When a Co-on-Hf substitution in HZO (Pc, no. 7) (polar orthorhombic phase, Hf and Zr in alternate (001) planes, charge -2, spin 3/2, about C1 symmetry, nucleus: O with 2 Zr at 2.11 to 2.21 Å, 1 Co at 2.14 Å and 1 Hf at 2.19 Å, 2.14 Å from the atom with the most spin) is calculated with hybrid DFT (HSE06), the isotropic part of the ¹⁷O hyperfine tensor is -10.7 MHz, the anisotropic ¹⁷O hyperfine coupling constant b (A∥ = a + 2b) is -2.21 MHz, the electric quadrupole interaction constant eQV_zz/h of O-17 is -0.85 MHz, the quadrupolar asymmetry parameter ηQ is 0.63, the net spin within the atom's Voronoi cell is 0.029 electrons and the s-orbital spin population in the atom's PAW sphere is 0.004 electrons.
When an Au-on-Al substitution in α-aluminum oxide (R-3c, no. 167) (charge +1, spin 1/2, about C1 symmetry, nucleus: O with 3 Al at 1.87 to 2.02 Å and 1 Au at 1.98 Å, 1.98 Å from the atom with the most spin) is calculated with r2SCAN on HSE06 geometries (remark: in a test radical the isotropic part was over 25% off the all-electron value), the isotropic part of the ¹⁷O hyperfine tensor is -14.2 MHz and the anisotropic ¹⁷O hyperfine coupling constant b (A∥ = a + 2b) is -5.50 MHz.
We ran PBEsol on HSE06 geometries on Lu on Hf's site next to Nb on Hf's site in monoclinic HfO2 (P21/c) (charge +1, spin 1/2, about C1 symmetry, nucleus: O with 2 Hf at 2.14 to 2.16 Å and 1 Lu at 2.33 Å, with the most spin) and found that its isotropic part of the ¹⁷O hyperfine tensor is -17.2 MHz, its anisotropic ¹⁷O hyperfine coupling constant b (A∥ = a + 2b) is -67.7 MHz, its electric quadrupole interaction constant eQV_zz/h of O-17 is -7.54 MHz and its net spin within the atom's Voronoi cell is 0.464 electrons.
We ran hybrid DFT (HSE06) on the Mg vacancy paired with a Ti-on-Mg substitution in periclase (magnesium oxide) (charge -1, spin 1/2, about Cs symmetry, nucleus: O with 1 Ti at 2.10 Å and 5 Mg at 2.11 to 2.12 Å, 2.1 Å from the atom with the most spin, mean of 2 alike) and found that its isotropic part of the ¹⁷O hyperfine tensor is 0.64 MHz, its anisotropic ¹⁷O hyperfine coupling constant b (A∥ = a + 2b) is -3.81 MHz, its electric quadrupole interaction constant eQV_zz/h of O-17 is 0.80 MHz, its quadrupolar asymmetry parameter ηQ is 0.79, its net spin within the atom's Voronoi cell is 0.027 electrons and its p-projected spin magnetization within the atom's PAW sphere is 0.009 electrons.
We ran DD-PBE0 on HSE06 geometries on a Sn-on-Hf substitution in zircon-type hafnium silicate (charge +1, spin 1/2, about C1 symmetry, nucleus: O with 1 Si at 1.60 Å and 2 Hf at 2.11 to 2.26 Å, 2.63 Å from the atom with the most spin) and found that its isotropic part of the ¹⁷O hyperfine tensor is -0.86 MHz, its anisotropic ¹⁷O hyperfine coupling constant b (A∥ = a + 2b) is -4.13 MHz, its electric quadrupole interaction constant eQV_zz/h of O-17 is -2.57 MHz and its net spin within the atom's Voronoi cell is 0.021 electrons.
We ran PBEsol on HSE06 geometries on a Tc-on-In substitution in bixbyite indium(III) oxide (charge +2, spin 1, on the In site with 6 O at a mean 2.19 Å, about C2 symmetry, nucleus: O with 1 Tc at 1.92 Å and 3 In at 2.31 to 2.36 Å, 1.92 Å from the atom with the most spin, mean of 2 alike) and found that its isotropic part of the ¹⁷O hyperfine tensor is -3.46 MHz, its anisotropic ¹⁷O hyperfine coupling constant b (A∥ = a + 2b) is 3.77 MHz, its electric quadrupole interaction constant eQV_zz/h of O-17 is 2.88 MHz and its net spin within the atom's Voronoi cell is 0.099 electrons.
When Ga on Ge's site in rutile GeO2 (P42/mnm) (charge 0, spin 1/2, about Cs symmetry, nucleus: O with 3 Ge at 1.87 to 1.93 Å, 2.6 Å from the atom with the most spin, mean of 2 alike) is calculated with PBEsol on HSE06 geometries, the isotropic part of the ¹⁷O hyperfine tensor is -1.28 MHz, the anisotropic ¹⁷O hyperfine coupling constant b (A∥ = a + 2b) is -5.51 MHz, the electric quadrupole interaction constant eQV_zz/h of O-17 is 7.21 MHz and the net spin within the atom's Voronoi cell is 0.032 electrons.
When a N-on-O substitution paired with a Fe-on-Ga substitution in beta-gallium(III) oxide (C2/m, no. 12) (charge +1, spin 5/2, on the Ga site with 6 O at a mean 2.00 Å and the O site with 3 Ga at a mean 1.87 Å, about Cs symmetry, nucleus: O with 3 Ga at 1.87 to 2.09 Å and 1 Fe at 2.01 Å, 2.01 Å from the atom with the most spin) is calculated with hybrid DFT (HSE06), the isotropic part of the ¹⁷O hyperfine tensor is -10.7 MHz, the anisotropic ¹⁷O hyperfine coupling constant b (A∥ = a + 2b) is -3.21 MHz, the electric quadrupole interaction constant eQV_zz/h of O-17 is -2.59 MHz, the quadrupolar asymmetry parameter ηQ is 0.19, the net spin within the atom's Voronoi cell is 0.104 electrons and the s-orbital spin population in the atom's PAW sphere is 0.007 electrons.
When a Ti-on-La substitution in hexagonal lanthana (charge 0, spin 1/2, about Cs symmetry, nucleus: O with 1 Ti at 2.03 Å and 3 La at 2.45 to 2.51 Å, 2.03 Å from the atom with the most spin) is calculated with DD-PBE0 on HSE06 geometries, the isotropic part of the ¹⁷O hyperfine tensor is 1.61 MHz, the anisotropic ¹⁷O hyperfine coupling constant b (A∥ = a + 2b) is -4.93 MHz, the electric quadrupole interaction constant eQV_zz/h of O-17 is -0.88 MHz and the net spin within the atom's Voronoi cell is 0.035 electrons.
When an Ir-on-Zn substitution in zincite (zinc oxide) (charge +1, spin 1, about Cs symmetry, nucleus: O with 4 Zn at 1.96 to 1.97 Å, 5.11 Å from the atom with the most spin, mean of 2 alike) is calculated with hybrid DFT (HSE06), the isotropic part of the ¹⁷O hyperfine tensor is -2.60 MHz, the anisotropic ¹⁷O hyperfine coupling constant b (A∥ = a + 2b) is -0.45 MHz, the electric quadrupole interaction constant eQV_zz/h of O-17 is -0.17 MHz, the quadrupolar asymmetry parameter ηQ is 0.88, the net spin within the atom's Voronoi cell is 0.005 electrons and the s-orbital spin population in the atom's PAW sphere is 0.001 electrons.
When a W-on-In substitution paired with a Li-on-Zn substitution in IGZO (P2/m, no. 10) (Ga and Zn ordered in rows, charge +1, spin 1/2, on the In site with 6 O at a mean 2.19 Å, about C1 symmetry, nucleus: O with 1 W at 2.04 Å, 1 Zn at 2.05 Å and 2 In at 2.19 to 2.24 Å, 2.04 Å from the atom with the most spin) is calculated with hybrid DFT (HSE06) (remark: sensitive to the k-mesh), the isotropic part of the ¹⁷O hyperfine tensor is -5.03 MHz, the anisotropic ¹⁷O hyperfine coupling constant b (A∥ = a + 2b) is -4.90 MHz, the electric quadrupole interaction constant eQV_zz/h of O-17 is -1.12 MHz, the quadrupolar asymmetry parameter ηQ is 0.25, the net spin within the atom's Voronoi cell is 0.043 electrons and the s-orbital spin population in the atom's PAW sphere is 0.001 electrons.
We ran DD-PBE0 on HSE06 geometries on a N-on-O substitution paired with a Cl-on-O substitution in m-zirconium dioxide (charge -1, spin 1/2, on the O site with 4 Zr at a mean 2.21 Å and the O site with 3 Zr at a mean 2.09 Å, about C1 symmetry, nucleus: O with 4 Zr at 2.10 to 2.31 Å, 2.1 Å from the atom with the most spin) and found that its isotropic part of the ¹⁷O hyperfine tensor is 1.56 MHz, its anisotropic ¹⁷O hyperfine coupling constant b (A∥ = a + 2b) is -6.58 MHz, its electric quadrupole interaction constant eQV_zz/h of O-17 is -0.42 MHz and its net spin within the atom's Voronoi cell is 0.071 electrons.